When the gas-phase reaction BH2Br → BH2 + Br is calculated with PBE0-D3(BJ), the B-Br bond distance to the departing ligand in the reactant complex is 1.889 Å, the cumulative Wiberg-Mayer bond order of the leaving ligand to the remaining fragment is 1.38, the relaxed force constant (1/compliance constant) of the scissile bond is 307 N/m, the Bader fragment charge of the leaving ligand before dissociation is -0.61 e and the D_e to unrelaxed fragments is 469 kJ/mol.
We ran PBE0-D3(BJ) on the gas-phase reaction BMe2Br → BMe2 + Br and found that its B-Br bond distance to the departing ligand in the reactant complex is 1.935 Å, its cumulative Wiberg-Mayer bond order of the leaving ligand to the remaining fragment is 1.20, its relaxed force constant (1/compliance constant) of the scissile bond is 245 N/m, its Bader fragment charge of the leaving ligand before dissociation is -0.64 e and its D_e to unrelaxed fragments is 460 kJ/mol.